First-principles data

## L12 TaIr$_{3}$ (#221), (1 1 1)-oriented surface, film 6.8 angstroms in thickness
r2SCAN results
work function: 5.25 eV

## TiOBr (titanium oxybromide) (#59), atomically thin sheet, 1 layer thick
PBE+D3(BJ) results
work function: 4.77 eV

## orthorhombic platinum silicide (#62), (0 0 1)-oriented surface, film 11.8 angstroms in thickness
PBEsol results
work function: 4.77 eV
experiment: PtSi (Pnma): work function 4.97 eV

## Al$_{5}$InN$_{6}$ (#12), (0 1 0)-oriented surface, film 4.4 angstroms in thickness
LDA results
work function: 4.62 eV

## SrB$_{6}$ (strontium hexaboride) (#221), (1 1 0)-oriented surface, film 11.8 angstroms in thickness
SCAN results
work function: 4.92 eV
experiment: SrB6 (Pm-3m): work function 2.67 eV (Richardson constant 0.14 A/cm2K2)

## Zr3C2N (P6322), (10-10) surface, 14.6 Å film
PBEsol results
work function: 3.32 eV

## Ti$_{3}$NbN$_{4}$ (#139), (1 0 0)-oriented surface, film 6.4 angstroms in thickness
PBE results
work function: 2.78 eV

## SnZnSe$_{2}$ (#160), atomically thin sheet, 3 ML
PBEsol+D3 results
remark: doubtful
work function: 3.98 eV

## ThSb$_{2}$ (thorium diantimonide) (#129), (1 0 0)-oriented surface, film 8.7 angstroms in thickness
PBEsol results
work function: 4.84 eV

## MoP (molybdenum phosphide) (#187), (11-20)-oriented surface, film 11.2 angstroms in thickness
vdW-DF-C09 results
work function: 4.62 eV

## TiTa$_{2}$Si$_{6}$ (#21), (0 0 1)-oriented surface, film 6.6 angstroms in thickness
vdW-DF2 results
work function: 4.07 eV

## TiSSe (#156), atomically thin sheet, 3 ML
LDA results
remark: doubtful
work function: 5.70 eV